Computed values

A Zn atom (neighbours O at 1.90, 1.92, 2.02 and 2.41 Å; nearest metal In at 3.01 Å; 2.5 Å from the defect) at an O vacancy (charge +2; the missing O was bonded to 2 In and 1 Zn; nearest metals In at 2.2 Å, Zn at 2.5 Å, Ga at 2.9 Å, In at 3.4 Å and Zn at 3.5 Å) in amorphous InGaZnO4 (cooled at 3 K/ps) was studied in HSE06 ΔSCF on r²SCAN geometries (remark: not checked against measurements; a learned potential made the glass; without the cell's charged background, about 0.2 eV higher per unit of positive charge), where its Zn 2p BE shift vs. mean Zn BE of the defect-free film equals 0.74 eV.